Simulation summary

r2SCAN meta-GGA gives MgMn$_{2}$C (space group No. 194) a Mn–C nearest-neighbor distance of 1.99 Å and a Mg–Mn nearest-neighbor distance of 2.92 Å.
r2SCAN+rVV10 gives RbIn$_{2}$TaCl$_{8}$ (space group No. 10) a Ta–Cl nearest-neighbor distance of 2.33 Å, an In–Cl nearest-neighbor distance of 2.81 Å and a Rb–Cl nearest-neighbor distance of 3.32 Å.
r2SCAN+U+rVV10 gives Mn$_{2}$PtI$_{8}$ (space group No. 12) a Mn–I nearest-neighbor distance of 2.65 Å and a Pt–I nearest-neighbor distance of 2.70 Å.
r2SCAN meta-GGA predicts that Y4Ag2In5 (space group P2/m) has a shortest Ag–Ag distance of 2.78 Å, an Ag–In nearest-neighbor distance of 2.91 Å, a shortest In–In distance of 3.04 Å and an Y–Ag nearest-neighbor distance of 3.07 Å.
r2SCAN+U gives FeV$_{2}$O$_{6}$ (space group No. 14) a V–O nearest-neighbor distance of 1.71 Å and a Fe–O nearest-neighbor distance of 1.90 Å.
r2SCAN meta-GGA predicts that RuPd$_{3}$Pt$_{12}$ (space group No. 123) has a shortest Pt–Pt distance of 2.75 Å, a Ru–Pt nearest-neighbor distance of 2.75 Å and a Pd–Pt nearest-neighbor distance of 2.78 Å.
r2SCAN meta-GGA gives PuBe$_{4}$H$_{12}$ (space group No. 204) a Be–H nearest-neighbor distance of 1.61 Å and a Pu–H nearest-neighbor distance of 2.13 Å.
r2SCAN meta-GGA gives V7Mo3Cr2 (space group I4/mmm) a V–Cr nearest-neighbor distance of 2.57 Å, a V–Mo nearest-neighbor distance of 2.59 Å and a shortest V–V distance of 2.63 Å.
r2SCAN meta-GGA gives Ce$_{2}$RhSi$_{3}$ (space group No. 191) a shortest Si–Si distance of 2.36 Å, a Rh–Si nearest-neighbor distance of 2.38 Å, a Ce–Si nearest-neighbor distance of 3.16 Å and a Ce–Rh nearest-neighbor distance of 3.17 Å.
r2SCAN+rVV10 predicts that Rb2K3NaI6 (space group C2/m) has a Na–I nearest-neighbor distance of 3.35 Å, a K–I nearest-neighbor distance of 3.45 Å and a Rb–I nearest-neighbor distance of 3.58 Å.
r2SCAN+rVV10 gives BiAuF8 (space group P21/m) an Au–F nearest-neighbor distance of 1.88 Å and a Bi–F nearest-neighbor distance of 2.21 Å.
r2SCAN meta-GGA predicts that La$_{3}$Ag$_{2}$Zn$_{2}$Si$_{4}$ (space group No. 71) has a shortest Si–Si distance of 2.38 Å, an Ag–Si nearest-neighbor distance of 2.50 Å, a Zn–Si nearest-neighbor distance of 2.55 Å, a La–Ag nearest-neighbor distance of 3.24 Å and a La–Si nearest-neighbor distance of 3.26 Å.
r2SCAN meta-GGA predicts that CaPd$_{3}$Bi (space group No. 74) has a Pd–Bi nearest-neighbor distance of 2.71 Å and a Ca–Pd nearest-neighbor distance of 2.86 Å.
r2SCAN+U gives Cu$_{3}$MoO$_{5}$(SO$_{4}$) (space group No. 62) a S–O nearest-neighbor distance of 1.47 Å, a Mo–O nearest-neighbor distance of 1.74 Å and a Cu–O nearest-neighbor distance of 1.91 Å.
r2SCAN+rVV10 gives Li$_{2}$TlPdBr$_{6}$ (space group No. 2) a Pd–Br nearest-neighbor distance of 2.49 Å, a Li–Br nearest-neighbor distance of 2.61 Å and a Tl–Br nearest-neighbor distance of 3.20 Å.
r2SCAN meta-GGA gives Cs2SrPbF6 (space group Fm-3m) a Sr–F nearest-neighbor distance of 2.38 Å, a Pb–F nearest-neighbor distance of 2.42 Å and a Cs–F nearest-neighbor distance of 3.39 Å.
r2SCAN meta-GGA predicts that YHf$_{4}$Rh$_{5}$ (space group No. 123) has a Hf–Rh nearest-neighbor distance of 2.71 Å and an Y–Rh nearest-neighbor distance of 3.12 Å.
r2SCAN meta-GGA gives Sc3Al4 (space group Immm) a shortest Al–Al distance of 2.56 Å and a Sc–Al nearest-neighbor distance of 2.94 Å.
r2SCAN+rVV10 gives MgSb2Se4 (space group Cmc21) a Sb–Se nearest-neighbor distance of 2.61 Å and a Mg–Se nearest-neighbor distance of 2.69 Å.
r2SCAN meta-GGA predicts that CsGaCr2O8 (space group P-3m1) has a Cr–O nearest-neighbor distance of 1.60 Å, a Ga–O nearest-neighbor distance of 1.95 Å and a Cs–O nearest-neighbor distance of 3.22 Å.
r2SCAN+rVV10 gives C18H8N4O2 (space group C2/m) a C–H nearest-neighbor distance of 1.08 Å, a C–O nearest-neighbor distance of 1.23 Å, a C–N nearest-neighbor distance of 1.31 Å and a shortest C–C distance of 1.38 Å.
r2SCAN meta-GGA gives BaPd$_{2}$Ag$_{10}$ (space group No. 69) a Pd–Ag nearest-neighbor distance of 2.74 Å, a shortest Ag–Ag distance of 2.76 Å and a Ba–Ag nearest-neighbor distance of 3.37 Å.
r2SCAN+rVV10 predicts that BaTaSe$_{3}$ (space group No. 14) has a Ta–Se nearest-neighbor distance of 2.49 Å and a Ba–Se nearest-neighbor distance of 3.17 Å.
r2SCAN meta-GGA gives CrPd$_{5}$P (space group No. 123) a Pd–P nearest-neighbor distance of 2.41 Å and a Cr–Pd nearest-neighbor distance of 2.76 Å.